rev-vdW-DF2 predicts that cyclo-CH2CHCHCHCHCH adsorbed on Rh(111) has a d_min(C–Rh), adsorbate C to surface Rh of 2.12 Å and a maximum C–C bond distance in the adsorbate of 1.51 Å.